Calculated properties

| compound | case | theory | remark | log10(k_rev/s⁻¹) at 300 °C, per site at unit coverages |
|---|---|---|---|---|
| the reaction HCOOH* → HCOO* + H* on Rh(211) precovered with 5.6 Cl per nm² | 1.07 nm² cell | harmonic transition-state theory on RPBE//rev-vdW-DF2 | - | 9.4 |
| CH₂ + O → CH + OH reaction with all species adsorbed on Ir(100) | - | harmonic transition-state theory on optB88-vdW//rev-vdW-DF2 | the same calculation in rev-vdW-DF2 missed its lab check on barriers | 2.3 |
| surface reaction CH₃OH_ads → CH₂OH_ads + H_ads on Mo(110) with 5.3 × 10¹⁴ cm⁻² of preadsorbed Cl | 1.12 nm² cell | harmonic transition-state theory on rev-vdW-DF2 | this method missed its lab check on clean surfaces' barriers; the layer rearranges into a higher form than its reference, and a lower one may exist; the barrier may be too high, as the path starts above the reactants' lowest state | 4.7 |